HfO$_{2}$ (polar orthorhombic, No. 29) doped with Si and Sn on 3.12% and 3.12% of the cation sites respectively, stress-free, one quasi-random Hf30SiSnO64 cell by r2SCAN meta-GGA (remark: not checked against measurements) → average ion-clamped dielectric constant ε$_{∞}$ 4.65
HfO$_{2}$:Al,Ti (P21/c monoclinic), Al on 6.25% and Ti on 3.12% of cation sites, compensating vacancies on 1.56% of O sites, stress-free, one quasi-random Hf29Al2TiO63 cell by DFT-LDA (remark: not checked against measurements) → average ion-clamped dielectric constant ε$_{∞}$ 4.93
monoclinic P21/c Hf$_{0.5}$Zr$_{0.5}$O$_{2}$ with 3.12% cation-site Be doping and 1.56% of O sites vacant for charge compensation, stress-free, one quasi-random Zr16Hf15BeO63 cell by r2SCAN+rVV10 (remark: not checked against measurements) → average ion-clamped dielectric constant ε$_{∞}$ 4.66
ZrO$_{2}$ (polar orthorhombic, No. 29) doped with La and Ta on 6.25% and 6.25% of the cation sites respectively, stress-free, one quasi-random Zr28La2Ta2O64 cell by HSE06 hybrid DFT (remark: not checked against measurements) → average ion-clamped dielectric constant ε$_{∞}$ 4.69
tetragonal (P42/nmc) HfO2 with Si on 6.25% of the cation sites and uncompensated vacancies on 1.56% of the O sites, stress-free, one quasi-random Hf30Si2O63 cell by DFT (PBEsol) (remark: not checked against measurements; the tetragonal cell is distorted, and is tetragonal only on average) → average ion-clamped dielectric constant ε$_{∞}$ 5.23
polar orthorhombic (Pca21) HfO2 with N on 1.56% of the anion sites and F on 1.56% of the anion sites, stress-free, Hf32O62NF cell by r2SCAN+rVV10 (remark: not checked against measurements) → average ion-clamped dielectric constant ε$_{∞}$ 4.74
monoclinic P21/c ZrO$_{2}$ with 6.25% cation-site Al doping and 1.56% of O sites vacant for charge compensation, stress-free, one quasi-random Zr30Al2O63 cell by r2SCAN meta-GGA (remark: not checked against measurements) → average ion-clamped dielectric constant ε$_{∞}$ 4.72
HfO$_{2}$:Gd,Ti (P21/c monoclinic), Gd on 12.5% and Ti on 6.25% of cation sites, compensating vacancies on 3.12% of O sites, stress-free, one quasi-random Hf26Gd4Ti2O62 cell by DFT-LDA (remark: not checked against measurements) → average ion-clamped dielectric constant ε$_{∞}$ 4.99
In+Nb co-substituted HfO$_{2}$ with the tetragonal P42/nmc structure (cation-site fractions: 6.25% In, 6.25% Nb), stress-free, one quasi-random Hf28In2Nb2O64 cell by HSE06 hybrid DFT (remark: not checked against measurements; the tetragonal cell is distorted, and is tetragonal only on average) → average ion-clamped dielectric constant ε$_{∞}$ 4.47
aluminum and niobium co-doped ZrO$_{2}$, monoclinic P21/c polymorph, 12.5% and 12.5% of cation sites respectively, stress-free, one quasi-random Zr24Al4Nb4O64 cell by r2SCAN meta-GGA (remark: not checked against measurements) → average ion-clamped dielectric constant ε$_{∞}$ 4.86
Ba-doped tetragonal (P42/nmc) ZrO$_{2}$ with Ba on 3.12% of cation sites and compensating vacancies on 1.56% of O sites, clamped to the polar phase's (001) plane at -2% biaxial strain, in its own lowest orientation, one quasi-random Zr31BaO63 cell by r2SCAN meta-GGA (remark: not checked against measurements; the tetragonal cell is distorted, and is tetragonal only on average) → average ion-clamped dielectric constant ε$_{∞}$ 5.02
La-doped tetragonal (P42/nmc) HfO$_{2}$ with La on 6.25% of cation sites and compensating vacancies on 1.56% of O sites, clamped to the polar phase's (111) plane at +2% biaxial strain, in its own lowest orientation, one quasi-random Hf30La2O63 cell by DFT (PBEsol) (remark: not checked against measurements; the tetragonal cell is distorted, and is tetragonal only on average) → average ion-clamped dielectric constant ε$_{∞}$ 5.07
monoclinic (P21/c) HfO2 with Y on 12.5% of the cation sites and compensating vacancies on 3.12% of the O sites, stress-free, one quasi-random Hf28Y4O62 cell by HSE06 hybrid DFT (remark: not checked against measurements) → average ion-clamped dielectric constant ε$_{∞}$ 4.15
polar o-HfO$_{2}$ with 3.12% of the cations replaced by Be and 1.56% of the O sites left vacant as compensation, stress-free, one quasi-random Hf31BeO63 cell by DFT (PBEsol) (remark: not checked against measurements) → average ion-clamped dielectric constant ε$_{∞}$ 5.05
Sc+Ta co-substituted HfO$_{2}$ with the tetragonal P42/nmc structure (cation-site fractions: 3.12% Sc, 3.12% Ta), stress-free, one quasi-random Hf30ScTaO64 cell by r2SCAN meta-GGA (remark: not checked against measurements; the tetragonal cell is distorted, and is tetragonal only on average; the cell is held, and may deform if free) → average ion-clamped dielectric constant ε$_{∞}$ 4.73
Sc-doped tetragonal (P42/nmc) Hf$_{0.5}$Zr$_{0.5}$O$_{2}$ with Sc on 12.5% of cation sites and compensating vacancies on 3.12% of O sites, clamped to the polar phase's (111) plane at -2% biaxial strain, in its own lowest orientation, one quasi-random Hf14Zr14Sc4O62 cell by DFT (PBEsol) (remark: not checked against measurements) → average ion-clamped dielectric constant ε$_{∞}$ 5.29
HfO$_{2}$ (polar orthorhombic, Pca2_1) co-doped with Y on 12.5% and Ce on 6.25% of cation sites, with charge-compensating vacancies on 3.12% of the O sublattice, stress-free, one quasi-random Hf26Y4Ce2O62 cell by DFT (PBEsol) (remark: not checked against measurements; the polar phase is strongly distorted) → average ion-clamped dielectric constant ε$_{∞}$ 5.19
tetragonal (P42/nmc) Hf0.5Zr0.5O2 with Ge on 6.25% of the cation sites, clamped to the polar phase's (001) plane at -2% biaxial strain, in its own lowest orientation, one quasi-random Hf15Zr15Ge2O64 cell by DFT-LDA (remark: not checked against measurements) → average ion-clamped dielectric constant ε$_{∞}$ 5.35
polar o-ZrO$_{2}$ with 6.25% of the cations replaced by La and 1.56% of the O sites left vacant as compensation, stress-free, one quasi-random Zr30La2O63 cell by DFT (PBEsol) (remark: not checked against measurements) → average ion-clamped dielectric constant ε$_{∞}$ 5.46
tetragonal (P42/nmc) Hf0.5Zr0.5O2 with Ti on 6.25% of the cation sites, clamped to the polar phase's (001) plane at 0% biaxial strain, in its own lowest orientation, one quasi-random Hf15Zr15Ti2O64 cell by r2SCAN+rVV10 (remark: not checked against measurements; the tetragonal cell is distorted, and is tetragonal only on average) → average ion-clamped dielectric constant ε$_{∞}$ 4.97
Te-doped polar orthorhombic ZrO$_{2}$ (Pca2₁) with Te on 3.12% of cation sites, stress-free, one quasi-random Zr31TeO64 cell by r2SCAN meta-GGA (remark: not checked against measurements) → average ion-clamped dielectric constant ε$_{∞}$ 5.10
monoclinic (P21/c) ZrO2 with Sr on 3.12% of the cation sites and Mo on 3.12% of the cation sites, stress-free, one quasi-random Zr30SrMoO64 cell by DFT (PBEsol) (remark: not checked against measurements) → average ion-clamped dielectric constant ε$_{∞}$ 5.43
(Al,Ti):HfO$_{2}$, tetragonal P42/nmc, 12.5% Al plus 6.25% Ti cation-site substitution with compensating vacancies on 3.12% of O sites, stress-free, one quasi-random Hf26Al4Ti2O62 cell by DFT-LDA (remark: not checked against measurements; the tetragonal cell is distorted, and is tetragonal only on average) → average ion-clamped dielectric constant ε$_{∞}$ 5.03
polar o-HfO$_{2}$ with 12.5% of the cations replaced by Sm and 3.12% of the O sites left vacant as compensation, stress-free, one quasi-random Hf28Sm4O62 cell by r2SCAN+rVV10 (remark: not checked against measurements) → average ion-clamped dielectric constant ε$_{∞}$ 4.63